Computed values

## wurtzite gallium mononitride (P6_3mc, #186), Al_Ga-B_Ga complex, charge +1, spin 1/2, about Cs symmetry, nucleus: Ga with 4 N at 1.93 to 2.05 Å, 5.23 Å from the atom with the most spin, mean of 2 alike
DD-PBE0 on HSE06 geometries results
remark: the isotropic part lacks core polarization
isotropic hf interaction constant a of ⁶⁹Ga: -7.59 MHz
⁶⁹Ga anisotropic hyperfine parameter b (A∥ = a + 2b): 1.01 MHz

## β-Ga2O3 (C2/m), Mo on Ga's site, charge +1, spin 1, on the Ga site with 6 O at a mean 2.00 Å, about C1 symmetry, nucleus: Ga with 4 O at 1.82 to 1.87 Å, 3.36 Å from the atom with the most spin
r2SCAN on HSE06 geometries results
remark: the isotropic part lacks core polarization; in a test radical the isotropic part was over 25% off the all-electron value
isotropic hf interaction constant a of ⁶⁹Ga: 42.8 MHz
⁶⁹Ga anisotropic hyperfine parameter b (A∥ = a + 2b): 1.78 MHz

## ZB gallium monoarsenide, Te_As-V_Ga complex, charge 0, spin 1, about C3v symmetry, nucleus: Ga with 4 As at 2.44 to 2.47 Å, 2.44 Å from the atom with the most spin, mean of 3 alike
PBEsol on HSE06 geometries results
remark: the ground state is unsure; probably depends on the cell's size; the isotropic part lacks core polarization
isotropic hf interaction constant a of ⁶⁹Ga: -9.14 MHz
⁶⁹Ga anisotropic hyperfine parameter b (A∥ = a + 2b): 0.91 MHz